Simulation summary

| formula | space group | theory | E_f [eV per atom] |
|---|---|---|---|
| orthorhombic In₂GaP₃ | Imm2, no. 44 | PBEsol | -0.26 |